formula, system, functional, remark, "isotropic HFCC (73Ge) of the atom with the largest spin population, charge state -1 [MHz]"
germanium vacancy close to the interface between SiO2 and Si0.75Ge0.25(110) strained to the Si lattice constant, "4.8 Å into the Si0.75Ge0.25 from interface 1, at a site bonded to 1 Ge + 3 Si", hybrid DFT (HSE06), one site in one model; the carrier is trapped on other atoms nearby; this method missed its lab check, -118.2